Within PBEsol, LaNiRhSi$_2$ (100) (I$\bar{4}$m2) (film 8.1 angstroms in thickness) is found to have a workfunction of 4.0 eV. Within HSE06, the (100) surface of Au2Cu2SnBi (I4mm) (6.3 Å film) is found to have a workfunction of 4.4 eV.